With HSE06-D3(BJ)//r²SCAN+rVV10, we obtain for the etch step (*Si)(*SiH)SiBr2 → the surface without it + SiBr2(g) (SiBr2 leaving; once the site has reacted with 1 HBr) on Si(110) surface with each topmost Si atom bonded to one H atom (simulation cell of 1.25 nm²) (remark: its k-points omit Γ, so the gap may be too wide) a calculated E_gap (thin slab, incl. surface states, before reaction) of 2.43 eV, a vacuum-aligned HOMO level of the starting slab of -5.83 eV, a lowest unoccupied level of the slab relative to the vacuum level before reaction of -3.40 eV, a calculated electronic band gap of the thin slab model at the end of the step, including surface states, with any evolved gas removed of 2.29 eV, a position of the slab's highest occupied electronic level after the step and loss of any gaseous product (vacuum level set to zero) of -5.56 eV and a vacuum-aligned lowest unoccupied level of the product slab, free of gaseous products of -3.27 eV.
Calculations on the etch step (*O)SiF3 + CHF3(g) → *OCHF2 + SiF4(g) (CHF3 breaking the last Si-O back bond; once the site has reacted with 2 HF) on amorphous SiO2 surface with 4.1 fluorine atoms per square nanometer (at the Si atom initially coordinated to three F at 1.56, 1.57 and 1.57 Å and one O at 1.60 Å, breaking the 1.60 Å bond, 1.45 nm² supercell) with HSE06-D3(BJ)//r²SCAN+rVV10 (remark: one edge is a state of the slab's back; one patch of a glass that a learned potential made; one site of one small amorphous model; the surface is metastable, as it has a lower form) yield a calculated E_gap (thin slab, incl. surface states, before reaction) of 7.71 eV, a vacuum-aligned HOMO level of the starting slab of -9.67 eV, a lowest unoccupied level of the slab relative to the vacuum level before reaction of -1.96 eV, a calculated thin-slab energy gap at the reaction saddle point, taking surface states into account of 4.06 eV, a calculated electronic band gap of the thin slab model at the end of the step, including surface states, with any evolved gas removed of 7.69 eV and a position of the slab's highest occupied electronic level after the step and loss of any gaseous product (vacuum level set to zero) of -9.50 eV.
Calculations on the etch step (*Ge)(*GeH)2Ge• + Cl2(g) → (*Ge)(*GeH)2GeCl + Cl(g) (the dangling bond taking Cl from Cl2) on Ge(110) surface with each topmost Ge atom bonded to one H atom (simulation cell of 1.36 nm²) with HSE06-D3(BJ)//r²SCAN+rVV10 (remark: its k-points omit Γ, so the gap may be too wide) yield a calculated E_gap (thin slab, incl. surface states, before reaction) of 1.14 eV, a vacuum-aligned HOMO level of the starting slab of -5.04 eV and a lowest unoccupied level of the slab relative to the vacuum level before reaction of -3.90 eV.